Computed values

We ran RPBE//r²SCAN+rVV10 on the reaction AlI* + F* + SiI4(g) → AlI2* + SiFI3(g) at a top Al atom (originally bonded to 3 F and 3 O) on fluorinated (0001)-oriented alpha-phase Al2O3, fluorine areal density 10.2×10¹⁴ cm⁻² (1.37 nm² cell of a rebuilt version of the surface) (remark: not checked against measurements; a state may be metastable; the starting site has a lower form; the surface has many rebuilt forms, and lower ones may exist) and found that its reaction energy of ligand uptake is -0.04 eV.